DFT results

Q: What does HSE06 on r2SCAN geometries give for an O atom (bonded to 1 Ga and 3 Zn at 1.88 to 2.11 Å) in amorphous InGaZnO4 quenched at 270 K/ps (quenched, defect-free, sample ID 8) (remark: such values missed their lab check; a learned potential made the glass)?
A: The ¹⁷O quadrupole coupling constant (C_Q) is -1.70 MHz.

Task: estimate the r2SCAN-D4//PBE0-D3(BJ) result for gaseous WHBr3.
Answer: energy of the BS singlet above the triplet 33.4 kJ/mol

Task: estimate the rev-vdW-DF2//r2SCAN+rVV10 result for the reaction HfCp(NMe2)3 → C11H22HfN3* + H* (by C-H scission; HfCp(NMe2)3 = (cyclopentadienyl)tris(dimethylamido)hafnium) at a full inhibitor layer of ethanol (bound by EtOH → C2H5O* + ½ H2; 4.7 per nm²) on bare Cu(111) (1.48 nm² cell) (remark: not checked against measurements; the inhibitors move aside, over an unknown barrier).
Answer: energy of the transition state with respect to the separated reactants 0.88 eV, activation barrier from the adsorbed state 1.30 eV and shift of the transition-state energy by the inhibitor, inhibited less uninhibited surface, each at its best site 1.22 eV

Q: What does rev-vdW-DF2 give for the reaction Ru(chd)(CO)3* → Ru(cyclo[CH2CHCHCHCHCH])(CO)3* + H* on Ru/Si-terminated CsCl-type RuSi(110) (chd: 1,3-cyclohexadiene) (remark: the barrier may be too low, as DFT didn't follow the whole path)?
A: The d(C–H) at the transition state for the bond being cleaved is 2.14 Å, the ν_imag of the transition state (magnitude, slab frozen) is 106 cm-1, the total net Bader charge of the adsorbed species in the TS geometry is 0.31 e and the ZPVE correction to the forward barrier height is -0.13 eV.